tetragonal TiMoN2 (No. 123) | PBE | formation energy -0.91 eV/atom
monoclinic Ge2As2STe4 (No. 8) | SCAN (remark: doubtful: it includes the strain energy of another functional's geometry) | formation energy 0.00 eV/atom
rhombohedral LiAgO (No. 160) | SevenNet-0 (machine-learned potential) | formation energy -0.84 eV/atom
monoclinic InAlGa2Se6 (No. 8) | PBEsol | formation energy -0.56 eV/atom
ZrCo6Si6 (P6/mmm) | MACE-MPA-0 (machine-learned potential) | formation energy -0.58 eV/atom
tetragonal PbZrO3 (No. 99) | LDA (remark: doubtful: it includes the strain energy of another functional's geometry) | formation energy -2.77 eV/atom
trigonal Cu2CdSiO4 (No. 164) | SevenNet-l3i5 (machine-learned potential) | formation energy -0.84 eV/atom
monoclinic Y3Sc2InN6 (No. 8) | LDA (remark: doubtful: it includes the strain energy of another functional's geometry) | formation energy -1.83 eV/atom
GeBi2In2Te7 (P-3m1) | rev-vdW-DF2 | formation energy -0.21 eV/atom
Pb2ZrTiO6 (P4mm) | PBE | formation energy -2.42 eV/atom
tetragonal Sr2SnPbO6 (No. 87) | LDA | formation energy -2.41 eV/atom
rhombohedral VSn3S8 (No. 166) | r2SCAN (remark: doubtful: it includes the strain energy of another functional's geometry) | formation energy -0.57 eV/atom
hexagonal Ba3FeN3 (No. 176) | PBEsol | formation energy -0.66 eV/atom
tetragonal LiSbS2 (No. 141) | WC | formation energy -0.73 eV/atom
trigonal RuCo2Si6 (No. 164) | SevenNet-0 (machine-learned potential) | formation energy -0.44 eV/atom
monoclinic CaCdSi2O6 (No. 15) | PBEsol+D3(BJ) (remark: doubtful: it includes the strain energy of another functional's geometry) | formation energy -2.61 eV/atom
Au3In (Pmmn) | PBE | formation energy -0.13 eV/atom
orthorhombic V2WMoSi8 (No. 35) | PET-OMAD-S (machine-learned potential) | formation energy -0.54 eV/atom
rhombohedral CsNaO8I2 (No. 166) | revPBE+D3(BJ) | formation energy -0.37 eV/atom
trigonal SnSi4C3Ge2 (No. 156) | rVV10 | formation energy 0.13 eV/atom
tetragonal Sn4ZnTe5 (No. 139) | BLYP | formation energy -0.26 eV/atom
orthorhombic ordered Cu3Al0.5Ga0.5 (No. 25) | SevenNet-l3i5 (machine-learned potential) | formation energy -0.16 eV/atom
AgCu3Co2Sn2 (Amm2) | PBEsol (remark: doubtful: it includes the strain energy of another functional's geometry) | formation energy 0.10 eV/atom
trigonal Na2SeO (No. 157) | LDA (remark: doubtful: it includes the strain energy of another functional's geometry) | formation energy -1.07 eV/atom